Calculated properties

When Te$_\text{O}$ in monoclinic HfO$_2$ in P2$_1$/c, #14 (at the O site with 4 Hf neighbors (average distance 2.20 Å), spin moment 1 μB in the +5 charge state and 0 μB in the +4 charge state, with the +5 charge state in a metastable structure) is calculated with HISS (remark: it has rearranged away from the named sites; one charge is never the lowest (negative U); an unsure charge correction; the host also self-traps holes; such values missed their lab check), the vertical emission energy if radiative (hole capture at charge +4) is 0.10 eV and the vertical photoionization energy (hole release from charge +5) is 2.36 eV.